At the r2SCAN, from the optical spectrum level, ZnHf2S4 in P-3m1 shows a plasma energy of the free electrons of 3.06 eV.
According to r2SCAN, rhombohedral WSnMgBaO6 in R3m, no. 160 has an energy of formation of -2.49 eV per atom.